Simulation summary

rev-vdW-DF2 on r²SCAN+rVV10 geometries predicts that a single C atom on a pristine freestanding 1H-WSe2 monolayer (landing-site geometry) has a magnetic moment from the integrated net spin density of 2 Bohr magnetons.

HSE06 predicts that N_O near the a-HfO2/a-InGaZn4O7 interface (a-HfO2 side, 1.7 Å from interface 2, site with 3 Hf nearest neighbors) (remark: one site in one model) has a net spin polarization N↑ − N↓ in charge state 0 of 1 Bohr magnetons, a d_min of the N atom (bond to Hf, q = 0) of 2.125 Å, an IAO partial charge on N (charge state 0) of -0.73 e and a Hirshfeld spin on the main spin-bearing atom, N, q = 0 of 0.67 Bohr magnetons.

HSE06 predicts that an O vacancy with added 2 F near the interface of Al2O3 on Al0.25Ga0.75N(0001) (0.8 Å into the amorphous Al2O3 from interface 1, the Ga face, (0001), of Al0.25Ga0.75N against Al2O3) (remark: one site in one model) has a net spin polarization N↑ − N↓ in charge state 0 of 0.00 Bohr magnetons.

HSE06 gives an O vacancy near the interface of nitrided SiO2 on 4H-SiC(11-20) (5.3 Å into the amorphous SiO2 from interface 1, at a site bonded to 2 Si) (remark: one site in one model) a net spin polarization N↑ − N↓ in charge state +2 of 0.00 Bohr magnetons and a R_min(Si-Si) across the vacancy (charge +2) of 4.68 Å.